orthorhombic Pca2₁ ZrO2 with Ce on 6.25% of cation sites, the dopants ordered in consecutive neighbouring cation planes perpendicular to the polar phase's b axis, zero stress, Zr30Ce2O64 supercell, homogeneous switching via Pbcm with O atoms crossing the cation planes by PBEsol (remark: not checked against measurements) → activation barrier for ferroelectric switching 137.2 meV per formula unit, energy of the polarization-reversed state with respect to the starting state, for a fixed dopant arrangement -0.1 meV per formula unit, spontaneous polarisation along c, taken as half the switched charge 67.9 μC cm⁻²
interstitial O at the coincidence interface of NiAl(110) with bcc Ta(110), one solute per 0.70 nm² of interface, lattice-matched at 2:3 surface cells with a 0° twist, mismatch strain of 0.1% and 0.1% taken up by Ta by RPBE (remark: the same calculation in r2SCAN missed its lab check; an idealized interface, with no sites tried inside the Ta; the conductor would break within itself first) → free-surface minus interface segregation energy per solute atom (Rice-Wang, negative = embrittling), with the solute on the NiAl fracture surface 0.90 eV